DFT results

initially bare Ag(111), after adsorbing 1.2 Br per nm², reaction HBr(g) → Br(surface) + 1/2 H2(g), 0.86 nm² cell
functional: r2SCAN+rVV10
remark: this method missed its lab check
mean reaction energy (from zero up to this coverage): -1.44 eV

Ge(100)-(2×1), with one H on each dimer atom, after adsorbing 6.3 O per nm², reaction 1/2 O2(g) → O(surface), 1.28 nm² cell
functional: HSE06//r2SCAN+rVV10
remark: r2SCAN+rVV10 missed its lab check on metals; a rebuilt layer, which a real surface needn't reach
mean reaction energy (from zero up to this coverage): -2.58 eV
mean reaction energy (from 3.1 per nm² up to this coverage): -2.59 eV

S/ZrN(100) with 1.2 S atoms nm⁻² adsorbed on the originally clean surface, reaction 1/2 S2(g) → S(surface), 0.84 nm² surface cell
functional: rev-vdW-DF2//r2SCAN+rVV10
remark: not checked against measurements
mean reaction energy (from zero up to this coverage): -2.29 eV

GaN(10-10), with one OH on each top Ga and one H on each top N, after adsorbing 1.0 HCl per nm², reaction HCl(g) → HCl(surface, split or whole), 0.99 nm² cell
functional: rev-vdW-DF2//r2SCAN+rVV10
remark: not checked against measurements; a rebuilt layer, which a real surface needn't reach
mean reaction energy (from zero up to this coverage): -1.44 eV

H-passivated 4H-SiC(0001̄), one H on each outermost C, after 12.2 H per nm² have been taken up, reaction 1/2 H2(g) → H(surface), 0.98 nm² surface cell
functional: r2SCAN+rVV10
remark: this method missed its lab check on metals; a rebuilt layer, which a real surface needn't reach; on the hexagonally stacked one of this polytype's two terraces
mean reaction energy (from zero up to this coverage): 0.08 eV
mean reaction energy (from 8.1 per nm² up to this coverage): -0.03 eV